S substituted for Ni at the Σ3 (111)[1-10] STGB in cubic fluorite-type NiSi2, lowest-energy site, one solute atom per 0.88 nm² by DFT-r2SCAN -> nearest Ni neighbour distance from the S solute 2.28 Å, nearest Si neighbour distance from the S solute 2.42 Å, S solute charge from Bader analysis -1.02 e, Voronoi volume VV of solute S 17.4 Å³
S substituting for Si at the coincidence interface of Si-terminated NiSi2(111) with Ti-terminated TiN(111), most stable site, one solute atom per 0.88 nm², matched at 7:12 surface cells, rotated by 10.9°, TiN strained by -2.8% and -2.8% by DFT-r2SCAN (remark: an idealized interface, with no sites tried inside the TiN) -> nearest Ni neighbour distance from the S solute 2.22 Å, nearest Ti neighbour distance from the S solute 2.29 Å, nearest Si neighbour distance from the S solute 2.50 Å, S solute charge from Bader analysis -1.18 e, local magnetic moment of the S solute from Hirshfeld analysis 0.00 μB, Voronoi volume VV of solute S 14.0 Å³